DFT results

r2SCAN on HSE06 geometries gives a Ru_i center in monoclinic hafnia (charge +2, spin 1, about Ci symmetry, nucleus: Hf with 7 O at 2.03 to 2.23 Å, 3.8 Å from the atom with the most spin, mean of 2 alike) (remark: hardly checked against measurements for such a metal; the ground state is unsure; the isotropic part lacks core polarization) an isotropic ¹⁷⁷Hf hyperfine coupling a of 4.00 MHz and an axial ¹⁷⁷Hf hyperfine coupling b (A∥ = a + 2b) of 0.44 MHz.